First-principles data

The H_i defect in cubic CrN was studied in r²SCAN, where its relaxation volume of one H interstitial equals 4.0 Å3 and its change in total magnetization of the cell upon insertion of one H atom equals 0.05 Bohr magnetons.

Within r2SCAN+rVV10, the H_i defect in Pb31BiTe32 in Pm-3m is found to have a relaxation volume of one H interstitial of 4.0 Å3 and a change in total magnetization of the cell upon insertion of one H atom of -0.56 Bohr magnetons.

Within r²SCAN, the H_i defect in LiInSi2N4 in Pc is found to have a relaxation volume of one H interstitial of 9.5 Å3 and a change in total magnetization of the cell upon insertion of one H atom of 0.93 Bohr magnetons.

Interstitial H in AuIn2 in Fm-3m was studied in r²SCAN, where its relaxation volume of one H interstitial equals 10.0 Å3 and its change in total magnetization of the cell upon insertion of one H atom equals 0.00 Bohr magnetons.